{"formula": "CaY₃Si₈", "sg": "#115", "case": "neutral vacancy on the Y sublattice (VY) (site 2 of 2), 48-atom cell", "xc": "r²SCAN", "average outward displacement of the defect's nearest neighbors [Å]": -0.026, "greatest distance moved by any host atom [Å]": 0.089}
{"formula": "ordered Sn₀.₅Ge₀.₅Se", "sg": "#156", "case": "neutral vacancy on the Se sublattice (VSe) (site 3 of 6), 36-atom cell", "xc": "r²SCAN", "average outward displacement of the defect's nearest neighbors [Å]": -0.103, "greatest distance moved by any host atom [Å]": 0.663}
{"formula": "SnSSe", "sg": "#5", "case": "neutral antisite Sn on the Se sublattice (SnSe), 36-atom cell", "xc": "GGA-PBEsol", "average outward displacement of the defect's nearest neighbors [Å]": -0.202, "greatest distance moved by any host atom [Å]": 0.384}
{"formula": "MnPt2Cu5", "sg": "Pbam", "case": "neutral Pt-on-Mn antisite, 32-atom cell", "xc": "r²SCAN", "average outward displacement of the defect's nearest neighbors [Å]": 0.013, "greatest distance moved by any host atom [Å]": 0.071}
{"formula": "Ta₂Fe₆B", "sg": "#225", "case": "neutral vacancy on the B sublattice (VB), 36-atom cell", "xc": "GGA-PBEsol", "average outward displacement of the defect's nearest neighbors [Å]": -0.118, "greatest distance moved by any host atom [Å]": 0.118}
{"formula": "V₂TiMoS₈", "sg": "#25", "case": "neutral vacancy on the S sublattice (v_S) (next to 2 Ti and 1 V), 24-atom cell", "xc": "r2SCAN+D3(BJ)", "average outward displacement of the defect's nearest neighbors [Å]": 0.221, "greatest distance moved by any host atom [Å]": 0.559}
{"formula": "ScAuIn", "sg": "#189", "case": "neutral vacancy on the Au sublattice (VAu) (next to 6 In and 3 Sc), 27-atom cell", "xc": "r²SCAN", "average outward displacement of the defect's nearest neighbors [Å]": -0.101, "greatest distance moved by any host atom [Å]": 0.343}
{"formula": "TlMnSbI₆", "sg": "#149", "case": "neutral vacancy on the I sublattice (VI), 27-atom cell", "xc": "r²SCAN", "average outward displacement of the defect's nearest neighbors [Å]": 0.056, "greatest distance moved by any host atom [Å]": 2.440}
{"formula": "Rh2CuSi", "sg": "P4/mmm", "case": "neutral Rh-on-Cu antisite, 32-atom cell", "xc": "r²SCAN", "average outward displacement of the defect's nearest neighbors [Å]": 0.007, "greatest distance moved by any host atom [Å]": 0.091}
{"formula": "ordered Ge₀.₆Si₀.₄", "sg": "#15", "case": "neutral antisite Ge on the Si sublattice (GeSi) (next to 4 Ge), 50-atom cell", "xc": "r²SCAN", "average outward displacement of the defect's nearest neighbors [Å]": 0.040, "greatest distance moved by any host atom [Å]": 0.040}
{"formula": "Ca₂AgIn₅", "sg": "#139", "case": "neutral antisite In on the Ag sublattice (InAg), 32-atom cell", "xc": "r²SCAN", "average outward displacement of the defect's nearest neighbors [Å]": 0.059, "greatest distance moved by any host atom [Å]": 0.095}
{"formula": "Rh₃CuAl₂", "sg": "#123", "case": "neutral vacancy on the Rh sublattice (VRh) (8-fold site), 24-atom cell", "xc": "r²SCAN", "average outward displacement of the defect's nearest neighbors [Å]": -0.082, "greatest distance moved by any host atom [Å]": 0.131}
{"formula": "β-sodium azide", "case": "neutral vacancy on the Na sublattice (VNa), 32-atom cell", "xc": "r²SCAN", "average outward displacement of the defect's nearest neighbors [Å]": 0.189, "greatest distance moved by any host atom [Å]": 0.198}
{"formula": "Nb₂Rh₃Ni₃", "sg": "#47", "case": "neutral antisite Rh on the Ni sublattice (RhNi) (next to 4 Nb, 2 Ni and 6 Rh), 32-atom cell", "xc": "r²SCAN", "average outward displacement of the defect's nearest neighbors [Å]": 0.028, "greatest distance moved by any host atom [Å]": 0.051}
{"formula": "Mg₃Sc₄Al", "sg": "#123", "case": "neutral vacancy on the Mg sublattice (VMg) (14-fold site), 32-atom cell", "xc": "r²SCAN", "average outward displacement of the defect's nearest neighbors [Å]": -0.067, "greatest distance moved by any host atom [Å]": 0.155}
{"formula": "ScInAl₂N₄", "sg": "#25", "case": "neutral antisite In on the Al sublattice (InAl) (site 2 of 2), 32-atom cell", "xc": "r²SCAN", "average outward displacement of the defect's nearest neighbors [Å]": 0.122, "greatest distance moved by any host atom [Å]": 0.135}